First-principles data

## GeSSe in P3m1
PBE+D3(BJ) results
bulk elastic modulus: 40 GPa